DFT results

Compound & System & Method & Remark & log10(θ) at adsorption-desorption equilibrium for the intact molecule, 250 °C, reactions ignored \\
\hline
bare Cu(111) slab & tetrakis(dimethylamido)hafnium adsorbed on a full inhibitor layer of methanesulfonic acid (bound by MeSO3H → CH3SO3* + ½ H2; 5.4 per nm²), less one molecule per cell,, 1.48 nm² supercell, gas pressure 10 Pa & transition-state theory on r2SCAN+rVV10 & not checked against measurements; the inhibitors move aside, over an unknown barrier; the reference layer relaxed to a lower form; with estimated vibrations & -7.0 \\
a-HfO2 slab with 6.7 surface OH per nm² & (cyclopentadienyl)tris(dimethylamido)hafnium adsorbed on a full inhibitor layer of acetylacetone (enol) (bound by Hacac + OH* → C5H7O2* + H2O; 3.3 per nm²), less one molecule per cell,, 1.19 nm² supercell, gas pressure 10 Pa & transition-state theory on HSE06-D3(BJ)//r2SCAN+rVV10 & not checked against measurements; one patch of a glass that a learned potential made; with estimated vibrations & -8.4 \\
methylated a-SiO2 representing SiOCH, with surface densities of 2.8 nm⁻² for Si-CH3 and 1.4 nm⁻² for OH & (ethylcyclopentadienyl)(pyrrolyl)ruthenium adsorbed, 1.45 nm² supercell, gas pressure 10 Pa & transition-state theory on optB88-vdW//r2SCAN+rVV10 & not checked against measurements; one patch of a glass that a learned potential made; the slab may have a lower form & -2.9 \\
bare W(110) slab & tricarbonyl(cycloheptatriene)molybdenum adsorbed on a full inhibitor layer of (dimethylamino)trimethylsilane (bound by SiMe3(NMe2) → SiC5H14N* + ½ H2; 2.0 per nm²), less one molecule per cell,, 1.48 nm² supercell, gas pressure 10 Pa & transition-state theory on optB88-vdW//r2SCAN+rVV10 & not checked against measurements; the adsorbed molecule has taken so much charge that it has all but reacted; with estimated vibrations & 0.0 \\
bare Ru(0001) slab & bis(cyclopentadienyl)ruthenium adsorbed on a full inhibitor layer of 3-hexyne (bound by hexyne → C6H9* + ½ H2; 3.2 per nm²), 1.57 nm² supercell, gas pressure 10 Pa & transition-state theory on r2SCAN+rVV10 & not checked against measurements; with estimated vibrations & -6.7 \\
amorphous WO3 with 4.1 × 10¹⁴ OH/cm² (model of W native oxide) & bis(cyclopentadienyl)dihydridomolybdenum adsorbed, 1.46 nm² supercell, gas pressure 10 Pa & transition-state theory on optB88-vdW//r2SCAN+rVV10 & not checked against measurements; one patch of a glass that a learned potential made & -0.6 \\
a-Si3N4 surface bearing 4.3 NH2 groups and 4.3 NH groups per nm² & (cyclopentadienyl)tris(dimethylamido)hafnium adsorbed on a full inhibitor layer of pivalic acid (bound by tBuCOOH + NH2* → C5H9O2* + NH3; 3.4 per nm²), 1.16 nm² supercell, gas pressure 10 Pa & transition-state theory on optB88-vdW//r2SCAN+rVV10 & not checked against measurements; one patch of a glass that a learned potential made; the slab has a lower form; with estimated vibrations & -6.6 \\
hydroxylated m-ZrO2(-111) surface (4.5 bridging OH/nm²) & bis(ethylcyclopentadienyl)ruthenium adsorbed on a full inhibitor layer of acetylacetone (enol) (bound by Hacac + OH* → C5H7O2* + H2O; 3.0 per nm²), less one molecule per cell,, 1.33 nm² supercell, gas pressure 10 Pa & transition-state theory on optB88-vdW//r2SCAN+rVV10 & not checked against measurements; the reference layer relaxed to a lower form; with estimated vibrations & -4.3 \\